Simulation summary

Cd2HgS3 in Imm2, Al substituting for Cd, under -0.75% of biaxial strain in the (001) plane, 1 in 10 by SevenNet-l3i5 (machine-learned potential) → substitutional energy -1.14 eV